Calculated properties

Crystal  System  Theory  Remark  Result
free-standing GeO₂ in the rutile structure (P42/mnm, (110) slab, thickness = 6 cation layers)  2x1 cell, bare film, Si-doped at 1 Ge sites, cell area 36 Å², dopants in the 2nd cation layer  one-shot HSE06 on r2SCAN+rVV10 orbitals and geometries  not checked against measurements  solution energy (taking up α-cristobalite and giving off rutile GeO2) 0.796 eV per Si
a free-standing (101) film of 6 cation layers cut from tetragonal (P42/nmc) Hf0.5Zr0.5O2  indexed on a 3.6 × 3.6 × 5.2 Å cell, Hf and Zr in alternate planes, with 2 H2O taken up on each face, doped with 1 Si for Hf per 45 Å² cell, dopants in the outermost cation layer at the face with the higher vacuum level before doping  r2SCAN on r2SCAN+rVV10 geometries  not checked against measurements  silicon doping energy ΔE for film + SiO2 (α-cristobalite) → doped film + HfO₂ (monoclinic) 0.453 eV per Si
vacuum-separated ZrO₂ (1̄11) slab containing 6 cation layers and constructed from the monoclinic structure (space group P21/c)  2×1 lateral cell (89 Å²), no adsorbates, 1 substitutional Si at Zr sites, dopants in cation layer 1 from the surface  r2SCAN on r2SCAN+rVV10 geometries  not checked against measurements  silicon doping energy ΔE for film + SiO2 (α-cristobalite) → doped film + ZrO₂ (monoclinic) 0.917 eV per Si; ΔE_vac(doped) − ΔE_vac(undoped) with ΔE_vac taken as dopant-side face minus far face 0.40 eV